Calculated properties

When Ba₁₆Sn₇SiS₃₂ (space group P1) is calculated with r2SCAN+rVV10, the E_f is -1.73 eV per atom. In the lab, Zr5Si3 (P63/mcm) shows a formation enthalpy of -614.2 kJ/mol (hexagonal). We ran r2SCAN+rVV10 on Mn5Si3-type Zr₅Si₃ (space group P6₃/mcm) and found that its E_f is -0.88 eV per atom. We ran r²SCAN on Be₂₆FeSe₂₇ (space group F4̄3m) and found that its E_f is -0.91 eV per atom. We ran r2SCAN0 on Cs₂₄SrPr₇O₂₄ (space group Cm) and found that its E_f is -1.87 eV per atom.